crystal; space group; case; method; remark; result
In2Al3As2Sb3; #160; on the lattice of In2Ga3As2Sb3; DFT-HSE06; -; calculated smallest valence-to-conduction band gap at the same k-point 0.265 eV
TiMo5; Cmmm; on the lattice of VMo5; LDA (VWN); -; mean density of states in a window of roughly ±0.2 eV centred on E_F 0.473 states/eV per atom
Na2HfF6; #189; -; DFT-HSE06; -; calculated smallest valence-to-conduction band gap at the same k-point 9.860 eV
Sr4BiAs; #63; -; DFT-r2SCAN; without LO-TO splitting; maximum zone-center phonon frequency (no LO-TO splitting) 161 cm^-1
SrCa2F6; #162; -; B3LYP+SOC; -; calculated smallest valence-to-conduction band gap at the same k-point 9.051 eV
Ge5S3Se2; Immm; -; MACE-MPA-0 (machine-learned potential); -; enthalpy of formation -0.20 eV per atom
SnSe2; #166; -; r2SCAN+D3(BJ); -; "median optical transition energy 4.829 eV; energy relative to the 1T phase 5.80 meV per atom"
CaMnSi2O6; #148; -; PET-OMat-S (machine-learned potential); -; "single-crystal elastic constant C44 30.86 GPa; highest Γ-point phonon frequency of the simulation cell 1041 cm^-1; ν_VRH 0.318; v_L (polycrystal) 6.309 km/s; v_t (polycrystal) 3.258 km/s; θ_D^el 460.1 K"
BaMgPdCd; #8; -; HSE12s; -; mean density of states in a window of roughly ±0.4 eV centred on E_F 0.504 states/eV per atom
Mg3MoAs4; #31; -; DFT-HSE06; -; minimum optical phonon frequency ω_min at the Γ point (imaginary modes negative) 37.14 cm^-1
GaAl2N3; #156; +2% biaxial strain in the (0001) plane; DFT-PBEsol; -; cell volume per atom 11.1 Å³ per atom
CdCu2O3; #59; -; MACE-MPA-0 (machine-learned potential); -; cell volume per atom 12.7 Å³ per atom
Lu2PbCl2; R-3m; -; DFT (LDA); -; mean density of states in a window of roughly ±0.2 eV centred on E_F 0.207 states/eV per atom
La4Al3GaO12; P-1; -; DFT-PBEsol; -; "minimum optical phonon frequency ω_min at the Γ point (imaginary modes negative) 14.68 cm^-1; mean high-frequency relative permittivity 4.831; orientationally averaged refractive index in the long-wavelength limit 2.198"
dhcp Pd; -; -0.8% uniaxial strain along [11-20]; GFN1-xTB (tight binding); without LO-TO splitting; maximum zone-center phonon frequency (no LO-TO splitting) 189 cm^-1
Y2Au2Al; Cmmm; -; DFT-r2SCAN; without LO-TO splitting; maximum zone-center phonon frequency (no LO-TO splitting) 286 cm^-1
InAlP2; #115; -3% biaxial strain in the (100) plane; DFT-PBEsol; -; minimum optical phonon frequency ω_min at the Γ point (imaginary modes negative) 54.92 cm^-1
PbSn4SeTe4; #107; -; SG4; -; enthalpy of formation -0.33 eV per atom
In2Ga2As3Sb; #38; -; PET-MAD-S 1.6 (machine-learned potential); -; "polycrystalline shear modulus in the Voigt-Reuss-Hill approximation 29.51 GPa; VRH-averaged elastic modulus E 75.00 GPa; ν_VRH 0.271; H_V (empirical estimate) 4.456 GPa; v_L (polycrystal) 4.136 km/s; v_t (polycrystal) 2.320 km/s"
wurtzite BeTe; P63mc; -1.2% biaxial strain in the (0001) plane; SCAN+rVV10; -; cell volume per atom 21.9 Å³ per atom
Lu2MoO6; #121; -; DFT-PBEsol; -; incompressibility 141 GPa
TaW3Mo4; #47; -1.5% biaxial strain in the (100) plane; HISS; -; cell volume per atom 15.4 Å³ per atom
NaLiZn2I6; #8; -; PET-MAD-S 1.6 (machine-learned potential); -; incompressibility 15 GPa
Mg4TeSe3; Pm-3m; -; DFT-r2SCAN; -; enthalpy of formation -1.30 eV per atom